compound	space group	system	functional	calculated energy gap between occupied and unoccupied states [eV]
MgB4	Pnma	Fe substitutional on B (Fe_B) (6-fold site), 1 in 32	TM	0.000
CoAsO4	Pnc2	Zn substituting for Co, 1 in 4	GGA-PBEsol	0.000
Pb3SnS2Se2	Cmmm	neutral Se vacancy, 32-atom cell	r²SCAN	0.000
In6NP4As	P3m1	Sn substituting for In (site 2 of 6), 1 in 18	vdW-DF3-opt2	0.000